At the DFT-PBEsol level, Ni4Ga3Sn2 (001) (I4/mmm) (no spin) shows an E_surf of 0.2 J/m2.
At the DFT-r2SCAN level, La2MgSiO6 (11-20) (R-3) shows an E_surf of 1.3 J/m2.
According to DFT-r2SCAN, Pb15PtS32 (112) (I4) has an E_surf of 0.3 J/m2.
According to DFT-r2SCAN, Cs2NaGdHF5 (10-10) (P3m1) (remark: may be polar) has an E_surf of 0.5 J/m2.
According to DFT-r2SCAN, NaV2O4F (001) (Pmmn) has an E_surf of 0.3 J/m2.
At the DFT-r2SCAN level, monocalcium aluminate-II (110) shows an E_surf of 1.5 J/m2.
According to r²SCAN+rVV10, the (0001) surface of Sr2AlSi (R3m) has an E_surf of 0.4 J/m2.
At the r²SCAN+rVV10 level, Mg2CdTe3 (33-1) (Cc) shows an E_surf of 0.4 J/m2.
According to DFT-r2SCAN, Cs3Cu3Sb2O8 (11-20) (R-3m) has an E_surf of 0.3 J/m2.
According to r²SCAN+rVV10, CuHgZnBeAlTe5 (11-1) (C2) has an E_surf of 0.5 J/m2.
According to DFT-r2SCAN, Sr2Fe3CuAs4 (001) (P42/mcm) has an E_surf of 0.7 J/m2.
According to DFT-r2SCAN, ScTi4C5 (310) (I4/m) has an E_surf of 1.7 J/m2.
At the DFT-r2SCAN level, Zr23O4N28 (001) (C2/m) shows an E_surf of 1.3 J/m2.
At the DFT-r2SCAN level, CsLaTe2 (0001) (R-3m) shows an E_surf of 0.3 J/m2.
At the DFT-r2SCAN level, Hf8CN4 (01-12) (R-3m) shows an E_surf of 1.8 J/m2.
According to DFT-r2SCAN, the (013) surface of MnPd2 (Pnma) has an E_surf of 1.6 J/m2.